Simulation summary

Task: estimate the AM05 result for a mercury atom occupying a zinc lattice site in BaCaZnS3 (space group Cmcm) (1/6 substitution) (remark: doubtful: it includes the strain energy of another functional's geometry).
Answer: ΔE_sub 0.93 eV

Q: What does hybrid DFT (HSE06) give for Cs4CuAg3O4 (space group Fmm2)?
A: The Hill shear modulus is 8.66 GPa, the Hill Young's modulus E_H is 23.10 GPa, the formation energy referenced to the I4/mmm phases of CsAgO and CsCuO is 0.092 meV/atom, the polycrystalline Poisson's ratio ν (Hill average) is 0.335, the aggregate compressional wave velocity V_P is 2.634 km/s and the speed of sound (shear waves, polycrystal) is 1.313 km/s.

Task: estimate the DFT (r2SCAN) result for a thin film exposing the (110) face of ZrNi2Ga (roughly 8 Å in thickness, outermost Ga sites occupied by Al).
Answer: work function 3.87 eV

Task: estimate the MACE-MPA-0 (machine-learned potential) result for a chlorine atom occupying a sulfur lattice site in La8P3NS3 (space group R-3m) (1/6 substitution).
Answer: ΔE_sub 0.62 eV

Task: estimate the DFT (r2SCAN) result for Fr3As(0001) surface (space group P63/mmc) (slab thickness = 11.3 Å).
Answer: surface energy 0.15 J m⁻²

Task: estimate the r2SCAN+SOC result for a neutral Sc vacancy (8-fold site) in Sc4Pd2AgIn (space group R-3m) (32-atom cell, from the pure elements) (remark: doubtful: it includes the strain energy of another functional's geometry).
Answer: E_f 1.92 eV

Task: estimate the PET-OMat-S (machine-learned potential) result for an aluminum atom occupying a platinum lattice site in L12 Pt3Sn (space group Pm-3m) (1/24 substitution).
Answer: ΔE_sub -0.74 eV

Q: What does MACE-MPA-0 (machine-learned potential) give for an iron atom occupying a platinum lattice site in L12 PtNi3 (space group Pm-3m) (1/8 substitution)?
A: The ΔE_sub is -0.07 eV.

Task: estimate the r2SCAN+SOC result for CaIr2B2(0 1 0) surface (space group Fddd) (slab thickness = 6.9 Å).
Answer: electronic density of states near the Fermi level (within about 0.2 eV) 0.402 states/eV per atom

Q: What does TM give for vacancy-ordered double perovskite K2TiCl6(1 1 1) surface (slab thickness = 22.5 Å)?
A: The ionization potential is 6.80 eV.

Q: What does DFT (r2SCAN) give for a silver atom occupying a gold lattice site (next to 2 Ni and 6 Sn) in Ni2Au3CuSn6 (space group P-31m) (1/9 substitution)?
A: The a is 7.190 angstrom, the unit cell dimension c is 5.331 angstrom, the ⟨d_NN⟩ (dopant site, 8-fold coordination) is 2.804 angstrom and the atomic volume change ΔΩ/Ω_0 is 0.057 %.

Q: What does BEEF-vdW give for PdAuAl2 (space group Pmn21) (remark: doubtful: the cell and its end members may not have kept one structure)?
A: The formation energy referenced to the Pnma phases of AuAl and PdAl is -29.61 meV/atom.

Task: estimate the HISS result for the (100) surface of GaAl4P2As3 (space group I-4m2) (4.0 Å film).
Answer: conduction band minimum below the vacuum level 3.37 eV

Q: What does PBEsol+DMFT give for a tin atom occupying a magnesium lattice site (site 1 of 2) in Mg2ZrFeRh4 (space group P4/mmm) (1/8 substitution)?
A: The max. long-lived d moment (PM state) is 2.989 Bohr magnetons and the largest instantaneous d-shell moment m_inst is 3.107 Bohr magnetons.

Q: What does PET-OMat-S+D3(BJ) (machine-learned potential) give for In4Al4PNAs6 (space group I-42m)?
A: The average volume per atom is 23.4 Å³/atom.

Q: What does HISS give for NbAl2W12 (space group I4/m)?
A: The average volume per atom is 15.7 Å³/atom.

Q: What does HISS give for SrNiTeO6(11-20) surface (space group P312) (slab thickness = 10.0 Å) (remark: doubtful: the cells may be in different spin or electronic states, so their differences needn't come from the stated change)?
A: The conduction band minimum below the vacuum level is 5.36 eV.

Q: What does DFT (PBEsol) give for the (10-11) surface of ScInO (space group R-3m) (5.9 Å film)?
A: The work function is 3.63 eV.

Task: estimate the hybrid DFT (HSE06) result for InGa3Al2N6 (space group C2).
Answer: a 10.11 angstrom, b lattice parameter 4.537 angstrom, unit cell dimension c 6.406 angstrom, calculated density 5.500 g/cm^3, average nearest-neighbour interatomic distance 1.921 angstrom and conventional unit-cell parameter β 108.2 degrees

Q: What does DFT (r2SCAN) give for Ti5O2 (space group C2/c)?
A: The ΔE_f is -1.72 eV per atom.

Q: What does MACE-MPA-0 (machine-learned potential) give for Nb3CoRu2Si3 (space group Amm2)?
A: The Θ_D (elastic) is 464.1 K.

Task: estimate the DFT (PBEsol) result for a chromium atom occupying an iron lattice site (site 1 of 2) in Fe3Pt4Cu (space group P4/mmm) (16.7% Cr doping) (remark: doubtful).
Answer: a 2.706 angstrom, unit cell dimension c 14.64 angstrom, ⟨d_NN⟩ (dopant site, 12-fold coordination) 2.668 angstrom and atomic volume change ΔΩ/Ω_0 0.267 %

Q: What does HSEsol give for RuSbAs(0 1 0) surface (space group P21/c) (slab thickness = 16.1 Å)?
A: The ionization potential is 5.22 eV.

Task: estimate the DFT (r2SCAN) result for a platinum atom occupying a lead lattice site in tetragonal perovskite PbTiO3 (1/6 substitution).
Answer: a 3.884 angstrom, unit cell dimension c 4.384 angstrom, ⟨d_NN⟩ (dopant site, 8-fold coordination) 2.450 angstrom and atomic volume change ΔΩ/Ω_0 1.399 %

Q: What does DFT (PBEsol) give for the (11-20) surface of Fe2Co3Ni2 (space group R3m) (6.2 Å film)?
A: The electronic density of states near the Fermi level (within about 0.2 eV) is 1.138 states/eV per atom, the spin polarization around the Fermi energy is -74.56 % and the largest local spin magnetic moment μ_spin is 2.973 Bohr magnetons.

Task: estimate the r2SCAN+SOC result for a neutral zinc vacancy (8-fold site) in MgY3Zn4 (space group R-3m) (32-atom host supercell).
Answer: electronic density of states near the Fermi level (within about 0.4 eV) 0.625 states/eV per atom

Task: estimate the hybrid DFT (HSE06) result for Ru(10-11) surface (slab thickness = 6.1 Å).
Answer: work function 4.89 eV
Experiment gives Ru (hcp, P63/mmc) a work function of 4.7 eV.

Task: estimate the DFT (PBEsol) result for CdZn2STe2 (space group P3m1) (remark: without LO-TO splitting).
Answer: maximum zone-center phonon frequency (no LO-TO splitting) 296 1/cm

Task: estimate the hybrid DFT (HSE06) result for a thin film exposing the (10-10) face of Ni2Zn2Ge (approximately 14 Å thick, indexed in the ordered unit cell, with Pt on the outermost Ni sites).
Answer: work function 4.65 eV

Q: What does hybrid DFT (HSE06) give for CaRhCoP2(1 0 0) surface (space group I-4m2) (slab thickness = 5.8 Å)?
A: The net magnetization is 0.00 μB per atom.

Q: What does DFT (PBEsol) give for a nitrogen atom occupying an oxygen lattice site (next to 2 Nb) in NaBa3Nb2O9 (space group P-3m1) (1/18 substitution)?
A: The ΔE_sub is 4.65 eV.

Task: estimate the DFT (PBEsol) result for TaW2MoN4 (space group P-6m2) (remark: without LO-TO splitting).
Answer: maximum zone-center phonon frequency (no LO-TO splitting) 621 1/cm